First-principles data

Within HSE06, a P dopant on an Al site in cubic aluminum arsenide (neutral charge state) (remark: from a small supercell, whose images affect the defect strongly; the force constants are rough) is found to have a spring constant along the P–As axis for each of the 4 nearest As atoms of 3.0 eV/Å².

Si(OSiH3)(OH)2–OSiH3 + H3O⁺(aq) (Si–O acid hydrolysis, SiO2 cluster model) (3 additional explicit water molecules, 1 M etchant, associative mechanism, second alternative to the lowest pathway found) was studied in LC-ωPBE-D3(BJ)/SMD//B3LYP-D4 (remark: this method missed its lab check; probably too high, as the hydronium must stay beside the bond), where its Gibbs free energy barrier at 25 °C (largest rise from the reactants or any preceding minimum) equals 98.2 kJ/mol.

C2H5-covered Pt(111) (slab area 1.29 × 10⁻¹⁴ cm² per cell) was studied in RPBE//rev-vdW-DF2, where its mean energy of formation per adsorbate from CH4(g) and H2(g) at 7.0 per nm² equals 2.15 eV, its mean energy of formation per adsorbate from CH4(g) and H2(g) at 7.8 per nm² equals 2.41 eV and its mean energy of formation per adsorbate from CH4(g) and H2(g) at 9.3 per nm² equals 2.90 eV.

Within PBEsol on HSE06 geometries, a vacancy of O in hexagonal La2O3 in P-3m1 (charge -2, spin 1, on the O site with 4 La at a mean 2.39 Å, about C3v symmetry, nucleus: La with 6 O at 2.37 to 2.85 Å, 3.75 Å from the atom with the most spin, mean of 3 alike) is found to have a net spin within the atom's Voronoi cell of 0.172 electrons.